Computed values

AlRe5 (space group Cmmm) by optB88-vdW -> formation enthalpy 0.08 eV per atom
CaCd2Cs2S4 (space group C2/m) by r2SCAN+SOC -> formation enthalpy -1.41 eV per atom
BaAuZn2Ga (space group I4mm) by GGA-PBEsol -> formation enthalpy -0.41 eV per atom
TaNbRu4Co2 (space group Pmm2) by TM (remark: doubtful: it includes the strain energy of another functional's geometry) -> formation enthalpy -0.15 eV per atom
Ag3Cu3Ga2 (space group Pmmm) by r²SCAN -> formation enthalpy 0.04 eV per atom
AlAsIn3N3 (space group Pm) by OFR2 (remark: doubtful: it includes the strain energy of another functional's geometry) -> formation enthalpy -0.28 eV per atom
BaPb4S5 (space group Immm) by SOGGA (remark: doubtful: it includes the strain energy of another functional's geometry) -> formation enthalpy -0.82 eV per atom
Se8Sn3Zr (space group P-3m1) by r2SCAN+D3(BJ) -> formation enthalpy -0.67 eV per atom